DFT results

[HSE06 hybrid DFT] NS2O2 (Cm): computed band gap = 2.41 eV